vdW-DF-C09 run on orthorhombic Ca3MgLa2Pt4 in C222, No. 21 (remark: doubtful: it includes the strain energy of another functional's geometry) finished: enthalpy of formation = -0.7 eV/atom
DFT-PBEsol run on NbMo in Pm-3m finished: enthalpy of formation = -0.1 eV/atom
SCAN run on orthorhombic Nb2W3MoC6 in Pmm2, No. 25 (remark: doubtful: it includes the strain energy of another functional's geometry) finished: enthalpy of formation = -0.1 eV/atom
r2SCAN+SOC run on Cu4InSn2Bi in Pmm2 (remark: doubtful: it includes the strain energy of another functional's geometry) finished: enthalpy of formation = 0.1 eV/atom
DFT-r2SCAN run on monoclinic BaLa5Sb6 in C2/m, No. 12 finished: enthalpy of formation = -1.4 eV/atom
DFT-PBEsol run on monoclinic Y6CSe5 in C2/m, No. 12 finished: enthalpy of formation = -1.7 eV/atom
DFT-PBEsol run on rhombohedral Pb2InGa3O8 in R-3m, No. 166 finished: enthalpy of formation = -1.6 eV/atom
r2SCAN+rVV10+SOC run on Ta3Al2C in P4132 finished: enthalpy of formation = -0.5 eV/atom